Simulation summary

| Formula | Symmetry | System | Theory | Result |
|---|---|---|---|---|
| ε-FeSi | P213 | Sn substituting for Fe, 6.25% Sn | GGA-PBEsol | calculated ε(lowest unoccupied) − ε(highest occupied) 0.000 eV |
| Pb₆SeTe₅ | Pmmm, No. 47 | substitutional Cl impurity at the Te site (site 3 of 3), 1 of 10 replaced | BLYP | calculated largest energy gap near the Fermi level 0.421 eV; calculated ε(lowest unoccupied) − ε(highest occupied) 0.000 eV |
| Hf2VC3 | P-3m1 | B substituting for C (next to 3 Hf and 3 V), 1 in 12 | r²SCAN | length of lattice vector a 3.183 angstrom; lattice parameter c 7.747 angstrom; average of the 6 shortest interatomic distances from the doping site 2.262 angstrom; volumetric strain based on volume per atom 0.774 % |
| Fe-Al compound Fe₃Al₂ | Fdd2, No. 43 | - | PBEsol+DMFT | largest screened d-shell local moment in the paramagnetic phase 1.314 μB; maximum instantaneous local moment of a d shell 2.090 μB; effective mass enhancement 2.923 |